{"compound": "hexagonal AlO3Y", "space_group": "P6_3/mmc", "system": "-2.4% strain applied along the [1-100] axis", "method": "r2SCAN", "direction-averaged hole mass m_h (harmonic mean) [mₑ]": 1.241, "E_strained − E_unstrained [meV/atom]": 4.009, "σ_uniaxial (tensile > 0) [GPa]": -4.370}